{"compound": "an O vacancy near the interface of orthorhombic Hf0.5Zr0.5O2(100) on amorphous Al2O3", "system": "4.6 Å into the orthorhombic Hf0.5Zr0.5O2 from interface 2, at a site bonded to 1 Hf + 2 Zr", "method": "r²SCAN", "remark": "one site in one model; shallow levels aren't counted", "favored charge state at E_F = E_V of orthorhombic Hf0.5Zr0.5O2 [e]": 2, "stable charge state with the Fermi level at the CBM of orthorhombic Hf0.5Zr0.5O2 [e]": -2}